Calculated properties

Q: What does HISS give for ZrPd₂O₆(112̄0) (space group P3̄1m) (5.1 Å film)?
A: The E_vac − E_CBM is 5.8 eV.

Task: estimate the DFT (PBEsol) result for Hf₂Zr₂NbN₅(010) (space group Imm2) (9.0 Å film).
Answer: mean nearest-neighbour distance 2.182 Å, slab thickness between the outermost nuclei 7.097 Å and shortest interatomic distance 2.102 Å

Task: estimate the DFT (r2SCAN) result for substitutional Sn on the Al site in Sr₃NiAl₃Ge₂ (space group P6̄2m) (16.7% Sn).
Answer: a-axis length 7.277 Å, lattice parameter c 4.520 Å, average of the 6 shortest interatomic distances from the doping site 2.920 Å and per-atom volume change ΔV/V0 1.805 %

Q: What does SOGGA give for a neutral C interstitial in CaAg₆In₆ (space group C2/m) (26-atom cell)?
A: The density of states within about 0.4 eV of the Fermi energy is 0.329 states/eV per atom.

Task: estimate the DFT (r2SCAN) result for substitutional Pt on the Fe site in Nb₂FeRh₉ (space group P4/mmm) (1 in 4).
Answer: density of states within about 0.4 eV of the Fermi energy 0.744 states/eV per atom, degree of spin polarisation around EF 2.51 %, net μ_spin per cell 11.94 Bohr magnetons and maximum atom-resolved spin moment 3.375 Bohr magnetons

Task: estimate the hybrid DFT (HSE06) result for Cs₂NaCrF₆(110) (space group Fm3̄m) (9.2 Å film).
Answer: ionization energy 6.7 eV

Task: estimate the DFT (r2SCAN) result for RhZn₂Al₆(101̄0) (space group P6̄2m) (12.3 Å film).
Answer: mean nearest-neighbour distance 2.587 Å, slab thickness between the outermost nuclei 10.71 Å and shortest interatomic distance 2.534 Å

Task: estimate the DFT (LDA) result for 1T-vanadium(IV) sulfide.
Answer: density of states within about 0.4 eV of the Fermi energy 0.696 states/eV per atom, degree of spin polarisation around EF 1.75 % and maximum atom-resolved spin moment 0.169 Bohr magnetons

Task: estimate the PET-OMat-S (machine-learned potential) result for substitutional Sc on the Ta site in Ta₂VRh (space group P4₂/mmc) (1 in 16).
Answer: substitution energy 0.5 eV

Task: estimate the r2SCAN+SOC result for In substituting for Au in AuAg3 (space group I4/mmm) (1 in 8) (remark: doubtful: it includes the strain energy of another functional's geometry).
Answer: substitution energy -0.1 eV

Task: estimate the r2SCAN-L result for YRu₄P₂(001) (space group P4₂/mnm) (5.6 Å film).
Answer: work function φ 4.3 eV

Task: estimate the DFT (PBEsol) result for La₂LuScO₆(112̄0) (space group P3m1) (7.4 Å film).
Answer: E_surf 0.9 J/m²

Q: What does vdW-DF2 give for gamma′-trinickel aluminide(311) (6.4 Å film)?
A: The density of states within about 0.2 eV of the Fermi energy is 1.051 states/eV per atom, the degree of spin polarisation around EF is -33.15 % and the maximum atom-resolved spin moment is 0.311 Bohr magnetons.

Task: estimate the hybrid DFT (HSE06) result for SrCa₂MgAu₄(101̄0) (space group R3̄m) (5.7 Å film).
Answer: calculated VBM–CBM gap 0.0 eV

Task: estimate the LAK result for substitutional Zr on the Ta site (site 2 of 2) in Ta₂WMoO₁₁ (space group R3m) (1 in 4).
Answer: net μ_spin per cell 0.998 Bohr magnetons and maximum atom-resolved spin moment 0.260 Bohr magnetons

Q: What does DFT (PBEsol) give for substitutional Ta on the Lu site in LuCo₂Ge₂ (space group I4/mmm) (1 in 5)?
A: The density of states within about 0.4 eV of the Fermi energy is 0.655 states/eV per atom.

Q: What does DFT (LDA) give for the (010) surface of SrScCuTe3 (space group P21/m) (10.5 Å film)?
A: The E_vac − E_CBM is 4.3 eV.

Q: What does DFT (PBEsol) give for Mn₂IrN (space group P6̄m2)?
A: The softest optical mode frequency at q = 0 (negative if unstable) is 154.3 cm⁻¹.

Task: estimate the DFT (r2SCAN) result for InCrFBr₂ (space group P4/mmm).
Answer: a-axis length 5.473 Å and lattice parameter c 3.934 Å

Task: estimate the DFT (r2SCAN) result for Cr substituting for As in Cu3AsSe4 (space group I-42m) (1 in 4).
Answer: substitution energy -1.1 eV

Q: What does optB88-vdW give for a substitutional Rh dopant in alpha-elemental bismuth (1 in 32) (remark: doubtful: it includes the strain energy of another functional's geometry)?
A: The substitution energy is 1.6 eV.

Task: estimate the r2SCAN+SOC result for Ta₄WC₅(110) (space group I4/mmm) (8.8 Å film) (remark: doubtful: it includes the strain energy of another functional's geometry).
Answer: E_surf 1.5 J/m²

Task: estimate the DFT (r2SCAN) result for substitutional F on the O site (next to 1 Rh) in Ba₃CaRh₂O₉ (space group P3̄m1) (1 in 18).
Answer: a-axis length 5.816 Å, lattice parameter c 7.164 Å, mean separation between the doped site and its nearest neighbour (NN) 2.084 Å and per-atom volume change ΔV/V0 0.417 %

Task: estimate the DFT (r2SCAN) result for substitutional Cd on the Cu site in YScAgCu (space group P4mm) (1 in 8).
Answer: density of states within about 0.4 eV of the Fermi energy 0.732 states/eV per atom

Task: estimate the DFT (PBEsol) result for substitutional Au on the Cd site (site 1 of 3) in Cd₃ZnSe₄ (space group Pm) (1 in 12).
Answer: calculated largest eigenvalue gap in the neighborhood of the Fermi level 0.292 eV and calculated occupied-unoccupied gap 0.000 eV

Task: estimate the DFT (r2SCAN) result for substitutional Si on the B site in calcite-type ytterbium orthoborate (1 in 8).
Answer: a-axis length 4.933 Å, lattice parameter c 15.97 Å, average of the 3 shortest interatomic distances from the doping site 1.636 Å and per-atom volume change ΔV/V0 0.400 %

Q: What does DFT (PBEsol) give for W substituting for Ge in ilmenite-type MgGeO3 (space group R-3) (1 in 8)?
A: The net μ_spin per cell is 2 Bohr magnetons and the maximum atom-resolved spin moment is 0.942 Bohr magnetons.

Task: estimate the hybrid DFT (HSE06) result for CdZn₃Se₂Te₂(112̄0) (space group R3m) (4.2 Å film).
Answer: ionization energy 6.1 eV

Q: What does MACE-MPA-0 (machine-learned potential) give for Zn₃Al₅ (space group R3̄m)?
A: The ΔHf is 0.0 eV/atom.

Q: What does hybrid DFT (HSE06) give for BaCaZn(010) (space group C2/m) (8.9 Å film)?
A: The density of states within about 0.2 eV of the Fermi energy is 0.815 states/eV per atom.

Task: estimate the DFT (r2SCAN) result for a neutral In vacancy defect (4-fold site) in Sr₃In₇Ga₄ (space group P1̄) (28-atom cell) (remark: doubtful: the result may have an error that comes from the set-up or the analysis).
Answer: average outward movement of the atoms coordinating the defect site -0.073 Å

Q: What does LAK give for the (11-20) surface of SrGe2 (space group R-3m) (8.2 Å film) (remark: doubtful: it includes the strain energy of another functional's geometry)?
A: The E_surf is 0.7 J/m².